ZrCoNi [No. 63] was studied in MACE-MPA-0 (machine-learned potential), where its energy of formation equals -0.33 eV per atom.

ZnTiF6 [No. 163] was studied in DFT-PBEsol, where its energy of formation equals -3.00 eV per atom.